Computed values

compound  case  functional  remark  result
an In dangling bond (backed by two P and one O) near the interface of Al2O3 on In-terminated InP(001)  0.4 Å into the InP from interface 2, the lower cation-terminated (001) face of InP against Al2O3, total charge 0, reaction: In-H + H′2 → In-H′ + HH′  r2SCAN  one path at one site in one model; the products have a lower arrangement; only H's modes are counted; not checked against measurements  ΔE_ZPE‡ (forward, H) -0.016 eV; ΔE_ZPE‡ (forward, D) -0.011 eV; zero-point energy correction to the reverse barrier for hydrogen -0.040 eV; ZPVE correction to the reverse reaction barrier with D -0.029 eV; ΔE_ZPE (reaction, H) 0.025 eV; zero-point energy correction to the reaction energy, with deuterium 0.017 eV
loss of one O atom from adsorbed MoO2Br2 to the Mo(110) surface, leaving MoOBr2* and O*, at a boron precoverage of 23.2 atoms per nm²  simulation cell of 1.12 nm² in the surface plane  rev-vdW-DF2  -  ZPVE correction to the forward barrier height -0.01 eV